{"compound": "a single Ti adatom at a close-packed step of V(110)", "method": "DFT-PBEsol", "remark": "the same calculation in r2SCAN+rVV10 missed its lab check on metal adatoms", "atomic adsorption energy at the ascending step edge, relative to the free atom (negative if bound) [eV]": -6.145}
{"compound": "In-Ga-Zn oxide (amorphous, 3:1:1 metal atomic ratio)", "system": "O atom (bonded to 2 In and 1 Ga; to 3 In and 1 Ga without the defect; 3.06 Å from the defect) at an O vacancy (charge 0; the missing O was bonded to 1 In and 2 Ga; nearest metals In at 1.4 Å, Ga at 1.8 Å, Ga at 2.3 Å, In at 3.5 Å and In at 3.5 Å)", "method": "DFT (r2SCAN)", "remark": "such values missed their lab check; a learned potential made the glass; it may ionize in a larger cell", "nuclear quadrupole coupling constant C_Q of ¹⁷O [MHz]": 3.99, "asymmetry η_Q of the quadrupole coupling tensor": 0.64}
{"compound": "amorphous Ga-Zn mixed oxide with a molar Ga-to-Zn ratio of 1:1", "system": "O atom (bonded to 2 Ga and 1 Zn at 1.84 to 1.93 Å), defect-free, quenched sample 7", "method": "r2SCAN with semicore states", "remark": "such values missed their lab check; a learned potential made the glass", "nuclear quadrupole coupling constant C_Q of ¹⁷O [MHz]": 4.49}
{"compound": "interstitial Au in organosilicate glass (SiCOH) with a methyl-to-Si ratio of 1", "system": "charge 0, mean over cells", "method": "PBEsol on r2SCAN geometries", "remark": "not checked against measurements; the glass is a bond-switching model; a saddle is unconfirmed; a lower path may be missing", "barrier to diffuse 10 Å from its lowest-energy site [eV]": 1.11}
{"compound": "α-Al₂O₃", "space_group": "R3̄c, No. 167", "system": "Ge_{Al}-Si_{Al} complex, in its lowest form at each charge", "method": "DFT (r2SCAN)", "remark": "not checked against measurements", "relaxation volume in charge state 0 [Å³]": 8.6, "dE_f/dε for biaxial strain in the (001) plane, tension positive, q = 0 [meV/%]": -263, "strain derivative of the defect formation energy under uniaxial tension along [100], charge state 0 [meV/%]": -93}
{"compound": "gas-phase dissociative ionization e⁻ + BPhCl2 → BCl2⁺ + Ph + 2 e⁻", "method": "B2GP-PLYP-D3(BJ)//ωB97X-D3(BJ)", "remark": "not checked against measurements", "thermochemical threshold at 0 K [eV]": 12.43}
{"compound": "cation–anion codoped Pca2₁ ZrO₂ (Y on 3.12% of cation sites, Cl on 1.56% of anion sites)", "system": "stress-free, one quasi-random Zr31YO63Cl cell, single domain, axis 1 the long one and 3 along the polarization as counted from fluorite", "method": "DFT-PBEsol", "remark": "not checked against measurements", "piezoelectric constant e33 [C m⁻²]": -1.59, "piezoelectric constant e31 [C m⁻²]": -1.61, "piezoelectric constant e32 [C m⁻²]": -1.80, "piezoelectric constant e15 [C m⁻²]": -0.28, "piezoelectric constant e24 [C m⁻²]": 0.73}
{"compound": "O₄SiZr", "space_group": "I4₁/amd, No. 141", "system": "V_{O}-Hᵢ complex, charge -2, spin 1/2, about C1 symmetry, nucleus: Zr with 1 H at 2.02 Å and 7 O at 2.11 to 2.33 Å, 3.15 Å from the atom with the most spin", "method": "PBEsol on HSE06 geometries", "Voronoi atomic spin population ρ [electrons]": 0.193}
{"compound": "ordered Hf₀.₅Zr₀.₅O₂", "space_group": "Pc, No. 7", "system": "Ta_{Hf}-Hᵢ complex, polar orthorhombic phase, Hf and Zr in alternate (001) planes, charge -1, spin 1/2, about C1 symmetry, nucleus: O with 2 Zr at 2.05 to 2.16 Å, 1 Hf at 2.06 Å and 1 Ta at 2.75 Å, 2.75 Å from the atom with the most spin", "method": "r2SCAN on HSE06 geometries", "¹⁷O nuclear quadrupole coupling e²Qq/h [MHz]": -1.18, "Voronoi atomic spin population ρ [electrons]": 0.011}
{"compound": "transition state for the insertion reaction SiH₂I₂ + SiF₂ → SiHF₂SiHI₂ in the gas phase", "system": "singlet path", "method": "ωB97X-D3(BJ)", "absolute frequency of the imaginary mode [cm-1]": 456, "Hirshfeld fragment charge (first reactant) [e]": 0.00}
{"compound": "MoH2Cp2 adsorbed on Mo(321) precovered with 10.8 NH per nm²", "system": "1.67 nm² cell", "method": "rev-vdW-DF2", "remark": "a pose with a barely broken bond is lower; an adsorbed state may be short-lived", "max. Mo-C bond length (adsorbate) [Å]": 2.34, "longest C–C bond in the adsorbed species [Å]": 1.44, "adsorbate Mo–H bond length [Å]": 1.70}
{"compound": "AuAl₂ intermetallic", "space_group": "Fm3̄m, No. 225", "system": "Ta_{Au} defect", "method": "DFT (r2SCAN)", "remark": "not checked against measurements", "Ta impurity formation energy, referenced to bulk Ta and bulk Au [eV]": 4.30}
{"compound": "w-InN", "system": "Ba_{In} defect", "method": "r2SCAN with HSE06 band edges", "remark": "a further charge may be stable; this method missed its lab check", "single stable charge state of the dopant [e]": 0.00}
{"compound": "nitrogen substituting for oxygen near the interface of amorphous Al₂O₃ on amorphous InGaZnO₄", "system": "2.7 Å into the amorphous InGaZnO4 from interface 2, at a site bonded to 1 Ga + 2 In + 1 Zn", "method": "hybrid DFT (HSE06)", "remark": "one site in one model; this method missed its lab check", "isotropic hyperfine coupling constant A_iso of the 14N nucleus with the most spin density, charge state 0 [MHz]": 28.5}
{"compound": "bare β-Si3N4(0001)", "system": "reaction SiH(NMe2)3 → SiH(NMe2)2* + NMe2* (dissociative adsorption), 1.50 nm² cell", "method": "transition-state theory on r2SCAN+rVV10", "remark": "this method missed its lab check on barriers; a higher saddle may lie on the way", "log10(k/s⁻¹) from the adsorbed state at 100 °C": -3.0, "log10(k/s⁻¹) from the adsorbed state at 200 °C": 0.5, "log10(k/s⁻¹) from the adsorbed state at 300 °C": 2.8, "log10(k/s⁻¹) from the adsorbed state at 400 °C": 4.4}
{"compound": "layered hexagonal GaN co-doped with 8.33 cat% Ca and 8.33 cat% Hf, held flat", "system": "clamped to the wurtzite phase's (0001) plane at -2% biaxial strain, one quasi-random Ga40Ca4Hf4N48 cell", "method": "DFT (LDA)", "remark": "not checked against measurements", "unit-cell edge length a [Å]": 3.171, "c-axis length [Å]": 5.273}